## MnPt2Sb (I4/mmm)
LDA results
density of electronic states g(E) within roughly 0.2 eV on either side of the Fermi level: 0.545 states/eV per atom
mean magnitude of the group velocity on the Fermi surface: 4.791 10⁵ m/s
spin polarization around the Fermi energy: -23.17 %
maximum site-projected spin moment: 3.349 Bohr magnetons
magnetocrystalline anisotropy energy (MAE, easy axis positive): -0.235 meV atom⁻¹
MAE density (easy axis if positive): -2.417 MJ/m³

## A15 V3Pt, uniaxial strain ∥ [111]: -3%, transverse dimensions constant
PBEsol results
density of electronic states g(E) within roughly 0.2 eV on either side of the Fermi level: 1.373 states/eV per atom
E_strain: 14.38 meV atom⁻¹
applied uniaxial stress (σ > 0 for tension): -11.50 GPa

## NbWCN (Pm), ε_biax = -1.5% in the (001) plane
rev-vdW-DF2 results
density of electronic states g(E) within roughly 0.2 eV on either side of the Fermi level: 0.293 states/eV per atom

## CaLa2CoBi (Imma), ε_biax = +1% in the (001) plane
PBEsol results
density of electronic states g(E) within roughly 0.2 eV on either side of the Fermi level: 0.701 states/eV per atom
E_strain: 1.835 meV atom⁻¹
mean in-plane normal stress in the tension-positive convention: 0.997 GPa